First-principles data

| crystal | system | functional | remark | result |
|---|---|---|---|---|
| gas-phase reaction PMe2(NCO) → PMe2 + NCO | - | ωB97M-V//PBE0-D3(BJ) | not checked against measurements | bond-breaking enthalpy at 298 K 381.0 kJ/mol; free energy change ΔG for the reaction at 298 K, 1 bar 332 kJ/mol; free energy change ΔG for the reaction at 500 K, 1 bar 297 kJ/mol; free energy change ΔG for the reaction at 700 K, 1 bar 263 kJ/mol |
| Si(100) 2×1 with both atoms of every dimer bearing one H | etch step (*Si)2(*SiH)SiH + H2O(g) → (*Si)2SiH(OH) + *SiH2 (H2O breaking the Si-Si dimer bond), 1.18 nm² cell | rev-vdW-DF2//r2SCAN+rVV10 | not checked against measurements | adsorption energy E_ads prior to reaction, with negative values for exothermic adsorption -0.21 eV; reaction energy from the separated reactants to the product -0.71 eV; E_rxn at the lowest-energy site found, separated reactants → product -0.77 eV |
| surface obtained from clean α-Al2O3(0001) by exchanging 2.9 O/nm² for 2 Cl apiece | removal of one surface atom as AlCl3(g), 1.37 nm² cell | rev-vdW-DF2//r2SCAN+rVV10 | not checked against measurements; an upper bound | removal energy of the most easily removed site found, with surface species providing any ligands 4.73 eV |
| an isolated pair of neutral Br and I atoms | lowest electronic state found, head-on collision, by centre-of-mass energy | scalar-relativistic Hartree-Fock | not checked against measurements | turning-point distance for a collision energy of 1000 eV 0.687 angstrom; turning-point distance for a collision energy of 3000 eV 0.4813 angstrom |
| TiN(111), with a full layer of O in the places of the next N, and H on one O in three versus amorphous SiO2 with 4.1 OH per nm² | initial uptake of bis(cyclopentadienyl)dimethylhafnium with no inhibitor, precursor at 10 Pa | transition-state theory on r2SCAN+rVV10 (no better than guessing on published processes) | this method missed its lab check on sticking probabilities; first steps on ideal surfaces, not a film's selectivity; one patch of a glass that a learned potential made; the slab has a lower form; this approach missed its lab check on selectivity; uptake on oxidised TiN may be too high | log10 of the uptake rate on oxidised TiN over that on SiO2 at 150 °C -2.7; log10 of the uptake rate on oxidised TiN over that on SiO2 at 250 °C -3.2; log10 of the uptake rate on oxidised TiN over that on SiO2 at 350 °C -3.2 |
| vapor-phase conversion of AlF3 and AlCl3 into AlClF2 and AlCl2F by exchange of ligands | - | PW6B95-D3(BJ)//ωB97X-D3(BJ) | not checked against measurements | enthalpy of reaction at 298 K -0.6 kJ/mol |
| regular Al-O bond near the interface of Al2O3 on Al0.25Ga0.75N(0001) | 1.6 Å into the amorphous Al2O3 from interface 1, the Ga face, (0001), of Al0.25Ga0.75N against Al2O3, total charge 0, reaction: Al-O + H2 → Al-H + H-O | DFT-r2SCAN | one path at one site in one model; not checked against measurements | Ea (forward) 0.37 eV |
| bare TiN(100) | H2O adsorbed on a full inhibitor layer of aniline (bound by aniline → C6H6N* + ½ H2; 4.5 per nm²), 1.78 nm² cell, gas at 10 Pa | transition-state theory on rev-vdW-DF2//r2SCAN+rVV10 | r2SCAN+rVV10 missed its lab check on layers' densities and losses | common logarithm of the fraction of sites occupied by the intact molecule at equilibrium at 250 °C, disregarding reactions -2.2 |
| W (110), bare | reaction Hf(NMe2)4 → Hf(NMe2)3* + NMe2* (Hf(NMe2)4 = tetrakis(dimethylamido)hafnium) at a full inhibitor layer of 1,3-dimethylimidazol-2-ylidene (bound by IMe → C5H7N2* + ½ H2; 3.4 per nm²), less one molecule per cell,, 1.48 nm² cell, gas at 10 Pa | transition-state theory on rev-vdW-DF2//r2SCAN+rVV10 | not checked against measurements; with estimated vibrations | lg(k/s⁻¹) for the reaction starting from the adsorbed state, 250 °C -10.9 |
| adsorbed CH3 on Ru(10-15) | - | detailed balance with unit sticking on optB88-vdW//rev-vdW-DF2 | the same calculation in rev-vdW-DF2 missed its lab check on binding energies | log10 of the rate constant for desorption in s⁻¹ at 200 °C -10.1; log10 of the rate constant for desorption in s⁻¹ at 300 °C -5.6; log10 of the rate constant for desorption in s⁻¹ at 400 °C -2.4 |
| 3C-SiC | substitutional Be on the Si site (Be(Si)), charge -2, no free-carrier scattering, 1e20 defects/cm³ | r2SCAN + T-matrix and Boltzmann transport | this method missed its lab check on dopants that give free carriers; the defect's scattering is probably a little low; the change in the bonds probably reaches beyond the atoms calculated | average phonon-defect scattering rate at 2 THz 0.048 ns⁻¹; average phonon-defect scattering rate at 3 THz 0.23 ns⁻¹; average phonon-defect scattering rate at 4 THz 0.66 ns⁻¹; average phonon-defect scattering rate at 6 THz 3.3 ns⁻¹; average phonon-defect scattering rate at 8 THz 18 ns⁻¹; average phonon-defect scattering rate at 12 THz 83 ns⁻¹ |
| Si2(ads) on Si-terminated MoSi2(112), tetragonal phase | - | rev-vdW-DF2 | the surface itself rearranges | net charge of the adsorbed species by Bader analysis 0.17 e; work function change upon adsorption at one adsorbate per 1.24 nm² 0.21 eV; largest harmonic frequency of the adsorbed species 356 cm⁻¹ |